Crystal & Functional & Level above the valence edge [eV] & Log10 of the SRH lifetime [s] & Open-circuit voltage [V] & Log10 of the dark current [A/cm²] \\
\hline
Mg in a 250 nm Ga18In18N36 layer doped at 1 × 10¹⁸ cm⁻³ & VASP (PBE+U) & 0.1006 & -3.16 & 1.34 & -28.4 \\